Simulation summary

With r²SCAN+U, we obtain for the yttrium vanadium oxide Y$_{3}$VO$_{6}$ (R$\bar{3}$) a one-dimensional r.m.s. amplitude of vibration of yttrium atoms at 298 K of 0.066 Å, a one-dimensional r.m.s. amplitude of vibration of vanadium atoms at 298 K of 0.063 Å and a one-dimensional r.m.s. amplitude of vibration of oxygen atoms at 298 K of 0.080 Å.
With r²SCAN+SOC, we obtain for free carriers (electrons) in yttrium titanium oxide Y$_{2}$Ti$_{4}$O$_{11}$ (C2/c) (remark: The electrons are so heavy that they may hop rather than move in bands, which the calculation assumes) a thermopower S with 1e+18 carriers/cm³ at 600 K of -808 μV/K, a thermopower S with 1e+19 carriers/cm³ at 600 K of -609 μV/K, a thermopower S with 1e+20 carriers/cm³ at 600 K of -411 μV/K and a thermopower S with 1e+21 carriers/cm³ at 600 K of -210 μV/K.
With r²SCAN+rVV10, we obtain for Cd2SnAs4 (Pnma) (at 600 K) a heat-carrier mean free path (median) of 44 nm, a median v$_{g}$ of heat-carrying phonons of 1.6 km/s and a median lifetime of the phonons responsible for heat conduction of 27 ps.
With r2SCAN, we obtain for the barium molybdenum oxide Ba$_{3}$Mo$_{2}$O$_{9}$ (R$\bar{3}$c) (temp. 300 K) a cubic anharmonicity of the forces at classical thermal amplitudes as a percentage of the harmonic term of 16, a Γ$_{4ph}$ as a percentage of Γ$_{total}$ for heat-carrying phonons of 24 and a coherence contribution to lattice thermal conductivity in percent of 38.
Calculations on Y2VO4(AsO4) (I-4m2) (at 300 K) with r2SCAN yield a cubic anharmonicity of the forces at classical thermal amplitudes as a percentage of the harmonic term of 14, a Γ$_{4ph}$ as a percentage of Γ$_{total}$ for heat-carrying phonons of 6 and a coherence contribution to lattice thermal conductivity in percent of 4.
With r²SCAN+U, we obtain for NiCo$_{2}$SiO$_{4}$ (Cm) (temp. 600 K) a lattice thermal conductivity of 3.8 W m-1 K-1, a lattice thermal conductivity without isotope scattering of 3.9 W m-1 K-1, a lattice thermal conductivity at a grain size of 100 nm of 3.1 W m-1 K-1, a phonon thermal diffusivity of 1.2 mm²/s, an isochoric volumetric heat capacity of 3.34 MJ/(m³ K) and a mode-heat-capacity-weighted average anharmonic linewidth as a percentage of frequency of 4.6.
Calculations on ZrSeS (P3m1) with r²SCAN+rVV10 yield an average phonon frequency of the Zr atoms of 153 1/cm, an average phonon frequency of the Se atoms of 150 1/cm and an average phonon frequency of the S atoms of 248 1/cm.
Calculations on the Os-Al compound OsAl$_{2}$ (I4/mmm) with HSE06+SOC yield a σ$_{aa}$/τ at zero doping and T = 600 K of 0.00037 ×10¹⁸ per Ω m s, a σ$_{aa}$/τ at zero doping and T = 900 K of 0.022 ×10¹⁸ per Ω m s, an intrinsic c-axis conductivity normalised by the relaxation time τ at 600 K of 0.00076 ×10¹⁸ per Ω m s and an intrinsic c-axis conductivity normalised by the relaxation time τ at 900 K of 0.045 ×10¹⁸ per Ω m s.